LDA on r2SCAN+rVV10 geometries gives Zr in place of Hf at the 180° domain wall on (010) in polar orthorhombic (Pca21) Hf0.5Zr0.5O2 (with the tetragonal pattern kept and the polar layers in register, cations ordered in planes that alternate along c, charge 0, defect at (0, 0, 0) of the non-polar parent's cell, one defect per 53 Å² of wall, wall moving with oxygen staying in its cation tetrahedron) (remark: not checked against measurements; may be far too low, as this method favours a form midway through the step) a barrier for the wall to step through the defect (easier direction) of 0.052 eV, a barrier for the wall to step through the defect (harder direction) of 0.084 eV and a barrier for the same area of wall without the defect of 0.080 eV.